zinc-blende GaSb, germanium substituting for antimony (GeSb), charge -1 by HSE06 => interatomic separation r(Ge-Ga) for the 4 Ga atoms closest to Ge 2.46 Å, Ge–Ga bond-stretching force constant (4 nearest Ga neighbours) 6.3 eV/Å²